Calculated properties

Crystal; Case; Method; Remark; Potential energy relative to the slab at rest and the projectile at infinity [eV]
clean Pt(111) surface; one impact of a neutral 14.3 eV Xe atom, incident axis tilted 45° from the surface normal, two top-layer Pt atoms 0.70 and 1.57 Å off axis, slab T = 0 K, at the time step of largest force on the projectile; RPBE on r2SCAN geometries; "not checked against measurements; one trajectory, not a mean"; 8.44
Cl/Si(100)-(2×1) (two Cl per dimer, one on each atom); one impact of a neutral 25 eV Ar atom, incident along the normal, aimed at a point 0.1 Å from the middle of the widest gap between the top atoms, on a line that passes 1.90 Å from Si 1.2 Å below the top and 0.15 Å from Si 2.5 Å below the top, slab at 0 K, at the moment of the greatest force on the projectile; RPBE on r2SCAN geometries; "not checked against measurements; one trajectory, not a mean"; 14.35
HfO₂(1̄11) (monoclinic, fluorinated, 18.3 F/nm²); one impact of a neutral 15 eV Ar atom, incident along the normal, aimed at a point 0.1 Å from the highest Hf atom, on a line that passes 0.54 Å from F 1.8 Å above the top and 0.10 Å from Hf at the top, slab at 0 K, at the moment of the greatest force on the projectile; HSE06 on r2SCAN geometries; "not checked against measurements; one trajectory, not a mean"; 5.46
clean W(100) surface; one impact of a neutral 25 eV He atom, incident along the normal, on a line that passes 0.70 Å from W at the top and 1.57 Å from W 1.5 Å below the top, slab at 0 K, at the moment of the greatest force on the projectile; PBEsol on r2SCAN geometries; "not checked against measurements; one trajectory, not a mean"; 14.63